Simulation summary

RPA@r2SCAN run on As1 C1 Nb1 Zr1 (space group #186) finished: energy relative to the P-3m1 order with 10% unlike pairs = -2.074 meV/atom
DFT-PBEsol run on Co1 Ta4 W5 (space group #123) finished: bulk modulus = 264 GPa
CAM-B3LYP run on Ca2BiI (space group R-3m) finished: volume = 36.3 Å³/atom
M06-2X run on Mg2 Mn2 S3 Se1 (space group #8), uniaxial [001] strain of +2% finished: net magnetic moment = 0.00 μB/atom
PET-OMat-S (machine-learned potential) run on Mo1 Ti1 (space group #59) finished: shear modulus (Hill average) = 55.08 GPa, Young's modulus (Hill average) = 148.2 GPa, Poisson's ratio (Hill average) = 0.345, longitudinal speed of sound in a polycrystal = 5.631 km/s, transverse speed of sound in a polycrystal = 2.736 km/s, elastic Debye temperature = 361.5 K
DFT-PBEsol run on B8 Cr1 Fe1 (space group #31), at p = 8 GPa finished: calculated band gap = 0.00 eV
DFT-PBEsol run on MnAl (space group P4/mmm), +1.5% uniaxial strain along [110] finished: density of states within about 0.2 eV of the Fermi level = 0.549 states/eV per atom, mean Fermi velocity = 4.541 10⁵ m/s, spin polarisation near the Fermi level = -41.31 %, largest spin moment on one atom = 2.260 μB, energy relative to the unstrained cell = 1.320 meV/atom, uniaxial stress, positive in tension = 2.291 GPa; vs expt.: unstrained MnAl (τ, P4/mmm): ordered moment 1.94 μB (for Mn)
GLLB-SC run on titanite-type CaGe2O5 (space group C2/c), at 16 GPa finished: mean electron effective mass = 0.41 m_e
PBEsol+SOC run on As2 Eu1 La1 Pd2 (space group #164) finished: density of states within about 0.2 eV of the Fermi level = 1.327 states/eV per atom, largest spin moment on one atom = 6.390 μB, largest orbital moment on one atom, in size = 0.618 μB
SCAN run on C6 Cr1 Ge3 Ta2 (space group #156), in the unit cell of Ta₂TiGe₃C₆ finished: net magnetic moment = 0.22 μB/atom
DFT (LDA) run on Co1 Fe1 Ge4 Y2 (space group #5) finished: density of states within about 0.4 eV of the Fermi level = 0.757 states/eV per atom
GAM run on Co3 Rh5 (space group #123) (remark: doubtful) finished: formation energy = 0.00 eV/atom
LAK run on Nb1 O8 Ti1 V2 (space group #10), at p = 2.5 GPa finished: net magnetic moment = 0.25 μB/atom
r2SCAN+rVV10 run on Ge1 Sb1 Sc1 Te4 (space group #8) finished: mean distance from the Sc site to its 6 nearest neighbours = 2.959 Å
DFT-r2SCAN run on BaLa2FeO6 (space group R-3) finished: mean electron effective mass = 2.13 m_e
r2SCAN-L run on Ba3 Ir1 O6 (space group #225) finished: net magnetic moment = 0.30 μB/atom
HSEsol run on Ni1 O1 (space group #225), in the ferromagnetic phase finished: net magnetic moment = 1.00 μB/atom
DFT-PBEsol run on AgCuIn2S4 (space group I-42m) finished: volume = 22.2 Å³/atom
rVV10 run on C₆H₁₄N₄O₄Te₂ (space group #2) finished: formation energy = -0.36 eV/atom
DFT-r2SCAN run on Cu1 Ru1 Sc2 (space group #225) finished: formation energy = -0.49 eV/atom
DFT-r2SCAN run on Al8 Co1 Ir1 Pt4 (space group #12), (010)-plane biaxial strain: -0.8% finished: longest distance from Co to its first shell of neighbours = 2.940 Å, strain normal to the (010) plane = 0.593 %
MACE-MPA-0 (machine-learned potential) run on Cu1 Ni2 Ti5 (space group #131) finished: shear modulus (Hill average) = 37.21 GPa, Young's modulus (Hill average) = 101.7 GPa, highest zone-centre vibration of the computed cell = 251.2 cm⁻¹, energy relative to the I4/mmm order = 0.743 meV/atom, Poisson's ratio (Hill average) = 0.367, longitudinal speed of sound in a polycrystal = 5.412 km/s
BLYP run on NiAs-type AlAs (space group P63/mmc) finished: density of states within about 0.2 eV of the Fermi level = 0.254 states/eV per atom, mean Fermi velocity = 5.722 10⁵ m/s
PET-MAD-S 1.6 (machine-learned potential) run on Ga4 Hg1 In1 S8 (space group #111) (remark: doubtful: it relaxed to a cell whose proportions differ from the given one's by over 8%; without LO-TO splitting) finished: highest zone-center phonon frequency = 355 cm-1
DFT-PBEsol run on CsGeSb (space group P63mc) finished: elastic constant C44 = 17.92 GPa, Poisson's ratio (Hill average) = 0.259, longitudinal speed of sound in a polycrystal = 3.083 km/s, transverse speed of sound in a polycrystal = 1.759 km/s, elastic Debye temperature = 177.4 K
DFT-HSE06 run on Bi1 Ga1 Nb2 Rh2 (space group #122) finished: calculated smallest direct gap = 1.062 eV, hole mass (harmonic mean over directions) = 0.528 m_e, shear modulus (Hill average) = 68.52 GPa, Young's modulus (Hill average) = 181.2 GPa, elastic constant C11 = 251.6 GPa, elastic constant C12 = 131.9 GPa
MVS run on Au1 Ga5 La3 (space group #189) finished: density of states within about 0.2 eV of the Fermi level = 0.442 states/eV per atom
SevenNet-l3i5+D3(BJ) (machine-learned potential) run on CBr2OS (space group P21/c) (remark: doubtful: it relaxed to a cell whose proportions differ from the given one's by over 8%) finished: lowest optical phonon at the zone centre (negative if imaginary) = 16.72 cm⁻¹
DFT (LDA) run on Hf1 Rb4 S4 (space group #121) (remark: doubtful: it relaxed to a cell whose proportions differ from the given one's by over 8%) finished: elastic constant C11 = 39.37 GPa, elastic constant C12 = 9.44 GPa, elastic constant C13 = 6.25 GPa, elastic constant C33 = 9.28 GPa, elastic constant C44 = -0.71 GPa
r2SCAN+SOC run on Ni2AuIn2 (space group P3m1), at 4 GPa finished: volume = 16.3 Å³/atom
DFT-HSE06 run on Cd1 Mg3 Se6 Zn2 (space group #8), in the unit cell of Mg₃CdZn₂S₆ finished: mean distance to the nearest neighbour = 2.406 Å, mean distance from the Se site to its 4 nearest neighbours = 2.435 Å
DFT-PBEsol run on ReO3-type ScF₃ finished: lattice constant a = 4.026 Å, density = 2.593 g/cm³, mean distance to the nearest neighbour = 2.013 Å; vs expt.: a = 4.01 Å (cubic, A-site-vacant perovskite), density 2.53 g/cm³ (293 K)